crystal  symmetry  theory  remark  result
Ga$_6$PtRb  P4/mmm  DFT (r2SCAN)  -  net magnetization 0.00 μB/atom
In$_2$LaSrAs$_3$  P6$_3$mc  r2SCAN+rVV10  -  volumetric mass density 5.63 g/cm^3; E$_{coh}$ per atom 4.00 eV per atom
Tl9GaTi3O12  P21  derived from HSE06, and from the study of doping limits (r2SCAN, against HSE06's band edges)  -  doping-limit window width 0.16 eV
Bi3Rh3O11  Pn-3  DFT (r2SCAN)  -  bulk modulus B 153 GPa
ZnCdCuTe$_3$  C2/m  r2SCAN+rVV10  -  shear modulus 13 GPa; Young's modulus E 35 GPa
Zr$_3$Ge$_2$C$_2$  R$\bar{3}$m  DFT-PBEsol  -  V/N 15.9 Å^3/atom
Ag$_3$Pd  I4/mmm  DFT (r2SCAN)  -  volumetric mass density 10.76 g/cm^3; formation energy ΔE$_{cp}$ relative to the most competing phases 0 meV atom⁻¹; E$_{coh}$ per atom 3.25 eV per atom; density of states at the Fermi level 0.26 per eV per atom
Ac$_6$RbP$_5$Te$_2$(0001)  P6$_3$/mmc  DFT (r2SCAN)  may be polar  surface formation energy 0.87 J m-2